Simulation summary

alpha-Zr(HPO3)2 (P-3) by DFT (r2SCAN) → density 2.89 g/cm³, energy above competing phases -15 meV/atom, cohesive energy 5.42 eV/atom
HfWAs4 (010) (No. 8) by r2SCAN+rVV10 → surface energy 1.85 J/m2
Ba5Cd4Zn6O15 (No. 12) by DFT-LDA → density 7.15 g/cm³
Th4CN3 (Pm-3m), (100) surface by DFT (PBE) → surface energy 1.07 J/m2
CsZn2As2 (I4/mmm), (103) surface by r2SCAN+rVV10 → surface energy 0.52 J/m2
NiPtAl2 (No. 225) by DFT (PBE) → density 9.46 g/cm³, energy above competing phases 36 meV/atom, cohesive energy 5.10 eV/atom, states at Fermi level 0.39 per eV per atom
Ti2CdC MAX phase by r2SCAN+rVV10 → volume 14.8 Å³/atom
Ba2BiTaO6 (R-3) by DFT (r2SCAN) → density 8.00 g/cm³, energy above competing phases 8 meV/atom, cohesive energy 5.88 eV/atom